DFT results

Crystal & Space group & Theory & Minimum Pu–Cl interatomic distance [Å] & Minimum Tl–Cl interatomic distance [Å] \\
\hline
Tl₂PuCl₆ & C2/m & r2SCAN+rVV10 & 2.58 & 3.23 \\